Compound & Space group & Theory & Remark & Enthalpy of mixing ΔH_mix from the I4/m end members Ti4CrN4 and Hf4CrN4 [meV per atom] \\
\hline
Hf2Ti2CrN4 & Cm & HSE06 & doubtful: it includes the strain energy of another functional's geometry & 30.16 \\